Formula  Theory  Crystal density [g/cc]  Energy relative to competing phases [meV atom⁻¹]  Crystal binding energy relative to isolated atoms [eV/atom]
palmierite-type Sr3V2O8  r2SCAN+rVV10  4.54  -94  6.12